First-principles data

Crystal & Space group & System & Functional & Remark & log10 of the equilibrium association constant K = [XY]/([X][Y]) in dilute solution at 100 °C (pair and free-solute concentrations per host atom) & log10 of the equilibrium association constant K = [XY]/([X][Y]) in dilute solution at 400 °C (pair and free-solute concentrations per host atom) \\
\hline
Cu & Fm-3m, No. 225 & pair of substitutional Co and Cl atoms on the Cu sublattice, 108-site supercell & PBEsol on rescaled r2SCAN geometries & not checked against measurements; only an order of magnitude, with no vibrational entropy & 2.3 & 2.0 \\